Computed values

crystal, symmetry, case, theory, remark, specific surface energy [J/m2]
(001)-oriented MnFePd6 surface, #123, -, r2SCAN meta-GGA, -, 1.72
(331)-oriented full-Heusler Fe2TiSi surface, -, nonmagnetic calculation, r2SCAN meta-GGA, -, 3.34
BaAuO2, C2/m, (110) surface, r2SCAN meta-GGA, may be polar, 1.02
(110)-oriented Sr2Ni9Sn surface, #65, -, r2SCAN meta-GGA, -, 1.42
(10-10)-oriented IrSb surface, #194, -, DFT (PBEsol), -, 1.05
cesium oxotetrafluorovanadate(V), #62, (011) surface plane, r2SCAN meta-GGA, -, 0.16
Ba8Ga8O19, C2/m, (010) surface, r2SCAN meta-GGA, perhaps lowered by a distortion, 0.79
(110)-oriented BaAlBO4 surface, #5, -, r2SCAN meta-GGA, -, 0.56
Li2ReBr6, R-3, (0001) surface, r2SCAN+rVV10, -, 0.11
(01-12)-oriented rhombohedral Y2Fe17 surface, -, -, r2SCAN meta-GGA, -, 2.12
(10-12)-oriented LaPdSb surface, #194, -, r2SCAN meta-GGA, -, 0.86
(111)-oriented Nb3Ru4Zn surface, #123, -, r2SCAN meta-GGA, -, 2.56
Bi2O2(SO4), C2/c, (310) surface, r2SCAN meta-GGA, -, 0.50
(310)-oriented Y3Cu3Sb4 surface, #220, -, r2SCAN+rVV10, -, 1.25
(031)-oriented Sr2HgS3 surface, #43, -, r2SCAN meta-GGA, -, 0.38
(-111)-oriented Cu19Sn16 surface, #1, -, r2SCAN meta-GGA, -, 0.87
(001)-oriented Ba8In8O19 surface, #8, -, r2SCAN meta-GGA, may be polar, 1.03
(331)-oriented TiV4W surface, #216, -, r2SCAN meta-GGA, -, 2.85
(101)-oriented Li2CaAg surface, #52, -, r2SCAN meta-GGA, -, 0.56
(001)-oriented Ba3Al2N4 surface, #52, -, r2SCAN meta-GGA, -, 0.73
TiTa2B2, P4/mbm, (201) surface, r2SCAN meta-GGA, -, 3.05
(-111)-oriented La17Sc6SbO36 surface, #1, -, r2SCAN meta-GGA, -, 1.03
(01-12)-oriented Cu2MoBr6 surface, #148, -, r2SCAN+rVV10, perhaps lowered by a distortion, 0.16
(110)-oriented Ta3Cu2 surface, #139, -, r2SCAN+rVV10, -, 2.66
(21-31)-oriented TbMgGa surface, #189, -, r2SCAN+rVV10, -, 1.44
(0001)-oriented CaLa2SnO6 surface, #148, -, r2SCAN meta-GGA, -, 1.23
PbMg8Cd15S24, P1, (010) surface, r2SCAN meta-GGA, -, 0.38
AgInS2, P-4m2, (001) surface, r2SCAN+rVV10, may be polar, 1.23
(110)-oriented ordered In0.5Al0.5Se surface, #140, -, r2SCAN+rVV10, -, 0.31
(103)-oriented Mo8ClF47 surface, #107, -, r2SCAN+rVV10, perhaps lowered by a distortion, 0.04
Sc10Ga3Te3, P-62m, (0001) surface, r2SCAN meta-GGA, -, 0.84
(11-20)-oriented Rh2BiSb surface, #187, -, DFT (PBEsol), -, 1.19